Simulation summary

Formula  Symmetry  Case  Method  Remark  Result
tantalum niobium silicide (TaNb$_2$Si$_2$)  P4/mbm  (100) surface plane, film 6.7 angstroms in thickness  hybrid DFT (HSE06)  -  DOS near E$_F$ (about ±0.2 eV) 0.676 states/eV per atom
Ti$_3$Fe$_2$Ga intermetallic  P4/mmm  -  r2SCAN+rVV10  doubtful: it includes the strain energy of another functional's geometry  formation enthalpy -0.29 eV atom⁻¹
Sr3SSe2  Immm  neutral S vacancy, 30-atom cell  PBEsol+D3  -  total spin moment m$_s$ of the cell 0.000 μB; highest spin moment of any atom 0.000 μB
RbBS3  P21/c  (001) surface, 11.2 Å film  DFT (r2SCAN)  -  IP 5.07 eV
MgCu2In  P63/mmc  -  PET-OMAD-S (machine-learned potential)  -  atomic volume 16.3 Å3/atom
AgSn$_2$Bi intermetallic  P2$_1$/m  (100) surface plane, film 7.9 angstroms in thickness  DFT (r2SCAN)  -  DOS near E$_F$ (about ±0.2 eV) 0.346 states/eV per atom
Au$_3$Ag$_3$In$_2$ intermetallic  P3m1  (11$\bar{2}$0) surface plane, film 5.9 angstroms in thickness  DFT (PBEsol)  -  WF 4.43 eV
Pb2Sn2SeS3  Cm  -  DFT (PBEsol)  -  atomic volume 25.3 Å3/atom
Mg$_5$Pd$_4$In$_4$ intermetallic  I4/m  (101) surface plane, film 9.9 angstroms in thickness  vdW-DF2  doubtful: it includes the strain energy of another functional's geometry  surface energy σ 0.63 J/m^2
francium rubidium selenide (FrRb$_3$Se$_2$)  P$\bar{4}$m2  neutral Rb monovacancy (V$_\text{Rb}$) (site 3 of 3), supercell of 24 atoms  MS-B86bl  -  theoretical widest DOS gap near the Fermi level E$_F$ 2.143 eV; theoretical energy of the lowest unoccupied state relative to the highest occupied state 0.000 eV
Nb$_2$IrPd intermetallic  -  (110) film, ~8 Å thick, outermost Nb replaced by Ta  hybrid DFT (HSE06)  -  DOS near E$_F$ (about ±0.2 eV) 0.540 states/eV per atom
AgSnBi intermetallic  R$\bar{3}$m  (11$\bar{2}$0) surface plane, film 6.7 angstroms in thickness  DFT (r2SCAN)  -  nearest-neighbor distance averaged over all atoms 2.816 Å; slab thickness d between the centres of the outermost atoms 4.682 Å; shortest interatomic distance d$_{min}$ 2.666 Å
tin zirconium fluoride (Sn$_2$ZrF$_8$)  C2/m  -  r2SCAN0  -  theoretical VBM–CBM gap 5.97 eV
pyrite-type PdN2  Pa-3  Ta substituting for Pd, 1 in 16  hybrid DFT (HSE06)  doubtful: it includes the strain energy of another functional's geometry  substitution energy E$_{sub}$ -0.21 eV
LaPtPdGa2  Cmme  -  DFT (r2SCAN)  -  DOS near E$_F$ (about ±0.4 eV) 0.562 states/eV per atom
Sc$_3$As$_2$Te  P6$_3$/mmc  neutral As monovacancy (V$_\text{As}$), supercell of 48 atoms  DFT (LDA)  -  DOS near E$_F$ (about ±0.4 eV) 0.390 states/eV per atom